DFT results

formula  system  functional  remark  infrared band strength per cell for out-of-plane polarisation [km/mol]
(101)-oriented alpha-cristobalite SiO2 with 4.9 Q3 Si-OH surface sites per nm²  band of the bend of OH bonded to Si (the highest in wavenumber of 3 such; one mode per cell) at the reacting site after the step Si-O-H* + HfCl4 → Si-O-HfCl3* + HCl (earlier: SiCl4 binds at O-H and loses Cl as HCl, then H2O replaces the grafted group's Cl with OH, releasing HCl (three times)), cell area 1.6 nm²  PBEsol  not checked against measurements; the product may have lower forms  9.3